Computed values

1. α-Al$_2$O$_3$ (0001), clean surface, reaction Al(acac)* + Hacac(g) → Al(acac)2* + H* (on O) at a top Al atom (originally bonded to 3 O), 1.37 nm² cell: RPBE//r2SCAN+rVV10 (remark: not checked against measurements; a state may be metastable; crowded by its periodic images) reaction energy of ligand uptake -1.10 eV
2. α-cristobalite SiO2(101) with 4.9 single silanols per nm², reaction O-SiHMe2* + H → O-SiMe2* + H2 (hydrogen abstraction by a radical; following O-H* + SiH2Me2 → O-SiHMe2* + H2; the grafted Si is bonded to one O of the surface), 1.63 nm² cell: HSE06-D3(BJ)//r2SCAN+rVV10 with a ωB97M-V cluster correction (remark: not checked against measurements; no saddle was found) overall energy barrier including desorption (largest rise from any state to a subsequent one) 0.03 eV
3. perovskite CaTiO$_3$ supercell of 8 formula units with 1 Ti replaced by Mg and another 2 by Ta, lowest arrangement found, stress-free, space group P1, pseudocubic axes a ≤ b ≤ c: PBEsol on r2SCAN+rVV10 geometries (remark: this method missed its lab check) ion-clamped dielectric constant in the a direction 5.52, ε$_∞$ (E ∥ b) 5.54, optical dielectric constant along the c axis 5.39
4. bare Cu(111), reaction RuO4 → RuO4* (between the inhibitors) at a full inhibitor layer of butylamine (bound by BuNH2 → C4H10N* + ½ H2; 6.1 per nm²), 1.48 nm² cell: rev-vdW-DF2//r2SCAN+rVV10 (remark: not checked against measurements; the top may be a constrained point on the way into the layer) E$_{TS}$ relative to the separated reactants 1.04 eV
5. Ru(10$\bar{1}$5)-adsorbed SiH$_3$N(C(CH$_3$)(NCH$_3$))(CH$_3$): RPBE//rev-vdW-DF2 (remark: the same calculation in rev-vdW-DF2 missed its lab check on binding energies) adsorption free energy in the harmonic approximation at 200 °C and 10 Pa -0.91 eV, adsorption free energy in the harmonic approximation at 300 °C and 10 Pa -0.56 eV, adsorption free energy in the harmonic approximation at 400 °C and 10 Pa -0.22 eV
6. isolated neutral Y–In atom pair, lowest electronic state found, relative to the separate atoms: scalar-relativistic Hartree-Fock (remark: not checked against measurements) interaction energy at a separation of 0.7 Å 966.4 eV, interaction energy at a separation of 0.8 Å 580.4 eV, interaction energy at a separation of 0.9 Å 356.3 eV, interaction energy at a separation of 1 Å 227.7 eV, interaction energy at a separation of 1.1 Å 150.9 eV, interaction energy at a separation of 1.2 Å 102.7 eV
7. InGaZnO$_4$ (amorphous, low density, 5.24 g/cm³), O atom (bonded to 1 In and 2 Ga; 3.35 Å from the defect) at interstitial H (charge -1; as a hydroxyl; nearest metals Ga at 2.5 Å, Ga at 2.7 Å, In at 2.7 Å, Ga at 3.3 Å and Zn at 3.3 Å): LAK on r2SCAN geometries (remark: such values missed their lab check; a learned potential made the glass; metals trap two of the electrons, and in HSE06 such forms are almost never as stable as charge +1; includes a lasting rearrangement of the glass) ¹⁷O QCC (C_Q) 4.26 MHz
8. pristine Mo(110), ordered monolayer of the thiol C11H24S (R-SH → RS* + ½ H2, R = undecyl), 4.77 molecules per nm², 1 per cell: rev-vdW-DF2 (remark: not checked against measurements) grafting energy per molecule from the vapour onto the ungrafted surface (favourable when negative) -3.28 eV, reaction energy per unit area relative to the uncoated surface and gas-phase molecules (negative = favorable) -15.6 eV/nm², work function Φ of the uncoated substrate 4.83 eV